DFT results

Compound, Symmetry, System, Theory, Remark, Electron affinity [eV]
Ga2 In2 S1 Se3, Pm, "atomically thin sheet, N = 2 layers", HSEsol, doubtful, 4.31